Computed values

[HSE06-D3(BJ)//r2SCAN+rVV10] amorphous HfO2 surface bearing 6.7 OH groups per nm², reaction O-H* + HfCl4 → O-HfCl3* + HCl at a full inhibitor layer of butyl(dimethylamino)dimethylsilane (bound by SiMe2(nBu)(NMe2) + H* → SiC6H15* + C2H7N; 2.5 per nm²), 1.19 nm² periodic slab model (remark: not checked against measurements; one patch of a glass that a learned potential made; other bonds change too): reaction energy (from the separated reactants to the adsorbed products) = 0.10 eV
[transition-state theory on optB88-vdW//r2SCAN+rVV10] O-covered TiN(111) (1 ML O in the sites the next N layer would occupy), 1/3 of the O carrying H, dimethylbis(methylcyclopentadienyl)hafnium adsorbed, 1.62 nm² supercell, gas pressure 10 Pa (remark: not checked against measurements): log10 of the equilibrium fractional coverage by the intact molecule, ignoring reactions (250 °C) = -3.4
[transition-state theory on HSE06-D3(BJ)//r2SCAN+rVV10] α-cristobalite SiO2(101) with 4.9 Si-H per nm², bis(cyclopentadienyl)ruthenium adsorbed, 1.63 nm² cell (remark: not checked against measurements): Arrhenius activation energy of molecular desorption (250 °C) = 0.46 eV, log10 of the rate constant of molecular desorption in s⁻¹ (150 °C) = 10.7, log10 of the rate constant of molecular desorption in s⁻¹ (250 °C) = 11.8, log10 of the rate constant of molecular desorption in s⁻¹ (350 °C) = 12.5, log10 of the rate constant of molecular desorption in s⁻¹ (450 °C) = 13.0